beta-GaSe in P63/mmc by rev-vdW-DF2 => crystallographic density D_x 4.91 g/cm³, signed distance to the hull of all other phases (positive above) -67 meV/atom; vs experiment: density 5.03 g/cm³ (hexagonal)
Rb2NaTlBr6 in Fm-3m, cubic by r2SCAN+rVV10 => crystallographic density D_x 4.29 g/cm³, signed distance to the hull of all other phases (positive above) 34 meV/atom, cohesion energy 2.80 eV/atom
2H-WSe2 in P63/mmc, hexagonal by DFT-r2SCAN => crystallographic density D_x 8.69 g/cm³, signed distance to the hull of all other phases (positive above) -613 meV/atom, cohesion energy 4.95 eV/atom; vs experiment: density 9.2 g/cm³ (hexagonal, 298 K), cohesive energy 5.13 eV per atom (heats of formation)
Pb3Po2Se in P-3m1, trigonal by r2SCAN+rVV10 => crystallographic density D_x 9.20 g/cm³, signed distance to the hull of all other phases (positive above) 16 meV/atom, cohesion energy 3.25 eV/atom